## Y4NBr3Cl2 (space group C2/m)
r²SCAN+rVV10 results
volume: 24.0 Å³/atom

## KCaPrCl6 (space group P-31c)
r²SCAN+rVV10 results
volume: 31.7 Å³/atom

## CoSc6I10 (space group P-1)
r²SCAN+rVV10 results
volume: 32.0 Å³/atom

## YPd2In3 (space group Immm)
DFT-r2SCAN results
volume: 21.5 Å³/atom

## SrHfO3 (space group P4/mbm)
DFT-r2SCAN results
volume: 13.7 Å³/atom

## Dy3CoGaS7 (space group P6_3)
DFT-r2SCAN results
volume: 20.3 Å³/atom

## Y3Au4Si4 (space group Immm)
DFT-r2SCAN results
volume: 19.7 Å³/atom

## Y4Mg7Ge6 (space group C2/m)
DFT-r2SCAN results
volume: 21.7 Å³/atom

## V11Ge8 (space group Pnma)
DFT-r2SCAN results
volume: 14.1 Å³/atom

## RbHg2RuBr8 (space group P-1)
r²SCAN+rVV10 results
volume: 30.4 Å³/atom

## RuAsP (space group P2/m)
DFT-r2SCAN results
volume: 15.7 Å³/atom

## CsCeSn2Cl8 (space group P-1)
r²SCAN+U results
volume: 34.5 Å³/atom

## C12H7FeNO3S3 (space group P2_1)
r²SCAN+rVV10 results
volume: 12.6 Å³/atom

## SmPtGe (space group Pmmn)
DFT-r2SCAN results
volume: 20.1 Å³/atom

## ScZr2NiAu2Al3 (space group Amm2)
DFT-r2SCAN results
volume: 17.6 Å³/atom

## Ba3AuIn2 (space group C2/c)
DFT-r2SCAN results
volume: 38.8 Å³/atom